[r²SCAN] CrZr₃₀TiO₁₅N₃₃ (P1): theoretical least direct gap = 1.06 eV